LaRh2In intermetallic (P4/mmm) by r2SCAN => (ρλ)_max (worst transport axis) 32.1 ×10⁻¹⁶ Ω m²
CaIrZnGe2 (I-4m2) by r2SCAN => (ρλ)_max (worst transport axis) 19.7 ×10⁻¹⁶ Ω m²
palladium iridium selenide PdIrSe4 (P2/m) by r²SCAN+rVV10 => (ρλ)_max (worst transport axis) 38.9 ×10⁻¹⁶ Ω m²
Mg6Sn5Bi (Immm) by r2SCAN => (ρλ)_max (worst transport axis) 12.9 ×10⁻¹⁶ Ω m²
Sr2Au3Ga4Ge (P-4m2) by r2SCAN => (ρλ)_max (worst transport axis) 35.5 ×10⁻¹⁶ Ω m²
Nb13In3 (Amm2) by r2SCAN => (ρλ)_max (worst transport axis) 16.4 ×10⁻¹⁶ Ω m²
Th6AsP2S3 (C2/m) by r2SCAN => (ρλ)_max (worst transport axis) 15.9 ×10⁻¹⁶ Ω m²
Sr2Mg5In3 intermetallic (Ibam) by r2SCAN => (ρλ)_max (worst transport axis) 29.9 ×10⁻¹⁶ Ω m²